Formula	System	Method	Remark	Result
a-In-Ga-O (cation ratio In:Ga = 1:5)	Ga atom (with a share of the trapped electrons; neighbours O at 1.86, 1.91 and 1.98 Å; nearest metal Ga at 2.38 Å; 5.47 Å from the defect) at interstitial H (charge -1; as a hydroxyl; nearest metals Ga at 2.6 Å, Ga at 2.6 Å, Ga at 2.8 Å, Ga at 2.8 Å and In at 3.0 Å)	r2SCAN ΔSCF	not checked against measurements; a learned potential made the glass; the structure isn't a minimum in HSE06; metals trap two of the electrons, and in HSE06 such forms are almost never as stable as charge +1; includes a lasting rearrangement of the glass; without the cell's charged background, about 0.2 eV higher per unit of positive charge	Ga 2p core-level shift (CLS) from the mean Ga binding energy in the pristine film -0.21 eV
Al2O3 on GaN(0001)	Ga atom (bonded to 1 O at 1.93 Å and 3 N at 1.93 to 1.95 Å; bonded to the added O; 1.6 Å into the GaN from the interface at the N face (000-1) of GaN) at an N dangling bond (backed by three Ga) with O in place of the N (charge 0; 1.2 Å into the GaN from the interface at the N face (000-1) of GaN) in a stack	HSE06 ΔSCF	atoms' shifts narrowly missed their lab check; one small model of the interface; the glass has partly ordered	ΔBE (Ga 2p, same atom, with defect minus without) 0.18 eV
a-In-Ga-O (cation ratio In:Ga = 3:1)	Ga atom (neighbours O at 1.87, 1.87, 1.94, 1.99 and 2.07 Å; nearest metal In at 3.20 Å), no defects, quench #5	r2SCAN ΔSCF	not checked against measurements; a learned potential made the glass	Ga 2p core-level shift (CLS) from the mean Ga binding energy in the pristine film 0.20 eV
amorphous In-Ga-Zn oxide (In:Ga:Zn = 1:4:1)	Ga atom (neighbours O at 1.84, 1.92, 1.95 and 2.11 Å; H at 1.66 Å; nearest metal Ga at 2.86 Å; 1.66 Å from the defect) at interstitial H (charge -1; as H on metal; nearest metals Ga at 1.7 Å, Zn at 1.9 Å, Ga at 2.5 Å, Ga at 2.6 Å and Ga at 3.2 Å)	LAK ΔSCF on r2SCAN geometries	not checked against measurements; a learned potential made the glass; usually not the lowest form at this charge; without the cell's charged background, about 0.2 eV higher per unit of positive charge	Ga 2p core-level shift (CLS) from the mean Ga binding energy in the pristine film -0.52 eV
a-HfO2 on a-InGaZnO4	Ga atom (bonded to 4 O at 1.79 to 1.92 Å; 2.7 Å from the defect's centre; 6.8 Å into the amorphous InGaZnO4 from the interface) at an O vacancy (charge +2; 6.3 Å into the amorphous InGaZnO4 from the interface) in a stack	HSE06 ΔSCF	atoms' shifts narrowly missed their lab check; one small model of the interface; includes a wider rearrangement of the stack; atoms move off their sites	ΔBE(Ga 2p) vs. the interior mean of defect-free amorphous InGaZnO4 0.25 eV
Al2O3 on cation-terminated In0.5Ga0.5As(001)	Ga atom (bonded to 1 O at 1.83 Å and 2 As at 2.45 to 2.47 Å; 3.2 Å from the defect's centre; 0.6 Å into the In0.5Ga0.5As from the interface) at an O vacancy (charge +2; 0.8 Å into the amorphous Al2O3 from the interface) in a stack	HSE06 ΔSCF	atoms' shifts narrowly missed their lab check; one small model of the interface; the alloy is an ordered stand-in; atoms move off their sites	Ga 2p binding energy minus its average over interior sites of the In0.5Ga0.5As without the defect 1.22 eV
GaN with SiO2 films on its polar faces	Ga atom (bonded to 2 N at 2.14 to 2.17 Å with an angle of 96°; 2.3 Å from the defect's centre; 0.2 Å into the GaN from the interface at the Ga face (0001) of GaN) at an N vacancy (charge -1; 1.3 Å into the GaN from the interface at the Ga face (0001) of GaN) in a stack	r2SCAN ΔSCF on HSE06 geometries	atoms' shifts narrowly missed their lab check; one small model of the interface; atoms move off their sites	ΔBE (Ga 2p, same atom, with defect minus without) -1.93 eV
pseudomorphic Al0.25Ga0.75N on GaN(0001)	Ga atom (bonded to 3 N at 1.95 to 2.00 Å; 1.9 Å from the defect's centre; 6.3 Å into the GaN from the interface at the Ga face (0001) of GaN) at an N vacancy (charge 0; spin moment 1 μB; 6.2 Å into the GaN from the interface at the N face (000-1) of GaN) in a stack	HSE06 ΔSCF	atoms' shifts narrowly missed their lab check; one small model of the interface; the alloy is an ordered stand-in; the mean of any spin-split line; includes a move of the unpaired electrons, which photoemission may not show	Ga 2p binding energy minus its average over interior sites of the GaN without the defect -0.24 eV
a-Ga-Zn-O (cation ratio Ga:Zn = 1:1)	Ga atom (with a share of the trapped electrons; neighbours O at 1.96, 1.97 and 1.97 Å; nearest metal Zn at 2.41 Å; 2.56 Å from the defect) at interstitial H (charge -1; as a hydroxyl; nearest metals Zn at 2.4 Å, Ga at 2.5 Å, Ga at 2.6 Å, Zn at 2.7 Å and Ga at 3.0 Å)	r2SCAN ΔSCF	not checked against measurements; a learned potential made the glass; metals trap two of the electrons; includes a lasting rearrangement of the glass; without the cell's charged background, about 0.2 eV higher per unit of positive charge	Ga 2p core-level shift (CLS) from the mean Ga binding energy in the pristine film -0.12 eV
amorphous HfO2 on amorphous In3GaZn2O8	Ga atom (bonded to 4 O at 1.79 to 1.94 Å; 2.4 Å from the defect's centre; 1.1 Å into the amorphous In3GaZn2O8 from the interface) at an O vacancy (charge +2; 0.5 Å into the amorphous In3GaZn2O8 from the interface) in a stack	PBEsol ΔSCF on HSE06 geometries	atoms' shifts narrowly missed their lab check; one small model of the interface; includes a wider rearrangement of the stack	ΔBE (Ga 2p, same atom, with defect minus without) 0.44 eV; initial-state component of the Ga 2p CLS vs. the same atom in the defect-free cell 0.51 eV; final-state component of the Ga 2p CLS vs. the same atom in the defect-free cell -0.07 eV
amorphous In-Ga oxide (In:Ga = 1:2)	Ga atom (neighbours O at 1.83, 1.84 and 1.87 Å; H at 1.62 Å; nearest metal Ga at 3.00 Å; 1.44 Å from the defect) at an O vacancy holding one H (charge -1; as H on metal; the missing O was bonded to 1 In and 3 Ga; nearest metals Ga at 1.4 Å, Ga at 2.0 Å, Ga at 2.3 Å, In at 3.1 Å and Ga at 3.3 Å)	HSE06 ΔSCF on r2SCAN geometries	not checked against measurements; a learned potential made the glass; metals trap two of the electrons, and in HSE06 such forms are almost never as stable as charge +1; without the cell's charged background, about 0.2 eV higher per unit of positive charge	Ga 2p core-level shift (CLS) from the mean Ga binding energy in the pristine film 0.07 eV
Al2SiO5 on GaN(0001)	Ga atom (bonded to 4 N at 1.86 to 1.98 Å; 1.9 Å from the defect's centre; 1.7 Å into the GaN from the interface at the N face (000-1) of GaN) at an N dangling bond (backed by three Ga) (charge -1; 1.1 Å into the GaN from the interface at the N face (000-1) of GaN) in a stack	HSE06 ΔSCF	atoms' shifts narrowly missed their lab check; one small model of the interface	ΔBE (Ga 2p, same atom, with defect minus without) -1.01 eV